Formula & Space group & Functional & Remark & Energy of mixing ΔE$_{mix}$ (reference states: In$_3$GaTeSe$_3$ and In$_3$AlTeSe$_3$, both in space group P3m1) [meV atom⁻¹] \\
\hline
In$_9$AlGa$_2$Te$_3$Se$_9$ & #157 & HSE06+D3(BJ) & doubtful: it includes the strain energy of another functional's geometry & -1.160 \\